[vdW-DF-C09] KNa2YBr5Cl (P1, No. 1) (remark: doubtful: it includes the strain energy of another functional's geometry): formation energy referenced to the R3 phases of KNa2YCl6 and KNa2YBr6 = -1.450 meV/atom